First-principles data

When a free-standing HfO$_2$ slab (parent phase: monoclinic P21/c, orientation: (011), cation layers: 8) (with 3 × (O added as a peroxide) on each face per 37 Å² cell) is calculated with r2SCAN+rVV10 (remark: not checked against measurements; the k-mesh can miss a band edge), the ionisation energy (face with the higher vacuum level) is 7.29 eV, the ionisation energy (face with the lower vacuum level) is 6.06 eV, the electron affinity (face with the higher vacuum level) is 4.46 eV, the electron affinity (face with the lower vacuum level) is 3.23 eV and the calculated band gap (counting any surface states) is 2.83 eV.
We ran HSE06 on r2SCAN+rVV10 geometries on a free-standing (001) film of 4 cation layers cut from monoclinic (P21/c) ZrO2 (with 2 × (O replaced by 2 F) on each face per 27 Å² cell) (remark: this method missed its lab check; the k-mesh can miss a band edge) and found that its ionisation energy (from the bulk band edge, mean of both faces) is 10.19 eV.